Calculated properties

[B3LYP-D4/C-PCM] the intermediate in the aqueous cleavage of the Ga-N bond of Ga(OH)F(H2O)-NHGa(OH)2(H2O) (a cluster model of GaN) by HF, 3 further explicit waters, etchant at 1 mol/L, a path on which the metal first binds the new group; at this point: with the bond whole and a new group other than water on the metal: Ga–N_LG distance (LG: leaving group) = 2.029 Å